Simulation summary

Sn3Ge2SiN8 (space group Pm, No. 6); DFT-PBEsol; lattice parameter a 8.235 Å; lattice constant b 3.209 Å; c 8.305 Å
ordered Ba0.5Sr1.5S3 (space group Imm2, No. 44); DFT (r2SCAN) (remark: doubtful); average electron effective mass 0.63 m₀
Ni3Pt3Fe2 (space group P4mm, No. 99); WC (remark: doubtful: it includes the strain energy of another functional's geometry); formation energy per atom -0.1 eV/atom
CdZnMg4O6 (space group Pm, No. 6); DFT-PBEsol; cell volume per atom 10 Å3/atom
Ta2O2F3 (space group C2/c, No. 15), antimony on the tantalum site, 1 in 8; optB88-vdW (remark: doubtful); N(E) within ~0.4 eV of E_F 0.248 states/eV per atom
γ′-trinickel aluminide (space group Pm-3m, No. 221), (111) surface, 4.1 Å film; DFT-PBEsol; magnetization M 0.2 μB per atom
B2 FeCo, (110) surface, 8.0 Å film; DFT-PBE; N(E) within ~0.2 eV of E_F 0.654 states/eV per atom; spin polarization around the Fermi energy -60.96 %; largest single-site spin moment (m_max) 2.894 μB
PtRu3 (space group Pm-3m, No. 221), (111) surface, 6.6 Å film; DFT-PBEsol; average nearest-neighbour interatomic distance 2.595 Å; height difference between the highest and lowest nuclei in the film 4.257 Å; minimum interatomic distance 2.560 Å
NbSiC2 (space group P63mc, No. 186), (10-10) surface, 5.5 Å film; DFT-PBEsol (remark: doubtful: it includes the strain energy of another functional's geometry); γ_surf 1.9 J m-2
Al4AsP3 (space group P-43m); PBE+D3(BJ); formation energy per atom -0.5 eV/atom
silver gallate (AgGaO2) (space group P3m1, No. 156), (11-20) surface, 6.3 Å film; DFT-PBEsol; valence band maximum below the vacuum level 6.2 eV
scandium orthotantalate (ScTaO4) (space group Pnc2, No. 30); DFT-PBEsol; lattice parameter a 5.125 Å; lattice constant b 4.772 Å; c 5.665 Å
filled skutterudite Ru4LaP12, nickel on the ruthenium site, 1 in 8; DFT (LDA); N(E) within ~0.4 eV of E_F 0.151 states/eV per atom
Sn3TiS8 (space group R-3m, No. 166), neutral hydrogen interstitial, 24-atom cell, from the pure elements; DFT-PBE; energy of formation -0.1 eV
alpha-cristobalite silicon(IV) oxide (space group P43212, No. 96), (100) surface, 5.0 Å film; DFT-PBE; valence band maximum below the vacuum level 8.5 eV [experiment: SiO2 (amorphous): ionisation energy 9.4 eV]
Ga3InAl2Sb6 (space group P31m, No. 157), (10-10) surface, 13.1 Å film; DFT (r2SCAN); valence band maximum below the vacuum level 5.0 eV